Calculated properties

scandium bismuth oxide (ScBiO$_3$) (P2$_1$/c), (001)-oriented surface, 3.8 Å film by DFT (r2SCAN) => E$_{surf}$ 0.49 J/m2
barium calcium tungstate(010) surface (C2/m), 5.9 Å film by DFT-PBEsol => E$_{surf}$ 0.93 J/m2
In4AgAu7Bi2Sb2 (Cm) by optB88-vdW => N(E) within ~0.4 eV of E$_F$ 0.392 states/eV per atom
lanthanum tin selenide (La$_4$SnSe$_3$) (I4/mmm), (100)-oriented surface, 15.4 Å film by DFT (r2SCAN) => E$_{surf}$ 0.56 J/m2
elpasolite K$_2$NaCuF$_6$ by DFT-PBEsol => maximum site-projected spin moment 1.127 μ_B
rhodium tin antimonide (Rh$_4$Sn$_3$Sb) (Pm), $\mathrm{V_{Sb}}^{0}$ defect, 32-atom cell by hybrid DFT (HSE06) => N(E) within ~0.4 eV of E$_F$ 0.346 states/eV per atom
Zr3Ta5C8 (Cm), neutral Ta vacancy (site 4 of 5), 48-atom cell by rMS-RPBEl => N(E) within ~0.4 eV of E$_F$ 0.258 states/eV per atom
Pb$_4$SnSe$_2$Te$_3$ (C2/m) by hybrid DFT (HSE06) => effective mass of electrons 0.18 m0